Calculations on the isolated neutral Co–Hg diatomic system (lowest state found, E(AB) − E(A) − E(B)) with scalar-relativistic CCSD(T) (remark: not checked against measurements) yield an energy relative to the separated atoms at R = 2 Å of 2.525 eV, an energy relative to the separated atoms at R = 2.2 Å of 1.042 eV and an energy relative to the separated atoms at R = 2.4 Å of 0.513 eV.

With scalar-relativistic r2SCAN, we obtain for the isolated neutral Rh–In diatomic system (lowest state found, E(AB) − E(A) − E(B)) (remark: not checked against measurements) an energy relative to the separated atoms at R = 1.4 Å of 42.09 eV, an energy relative to the separated atoms at R = 1.5 Å of 26.25 eV, an energy relative to the separated atoms at R = 1.6 Å of 15.84 eV, an energy relative to the separated atoms at R = 1.8 Å of 4.624 eV, an energy relative to the separated atoms at R = 2 Å of -0.006 eV and an energy relative to the separated atoms at R = 2.2 Å of -1.837 eV.